With DFT (PBEsol), we obtain for Ta<sub>5</sub>Co [No. 65] (remark: without LO-TO splitting) an ω<sub>max</sub>(Γ) of 193 cm-1.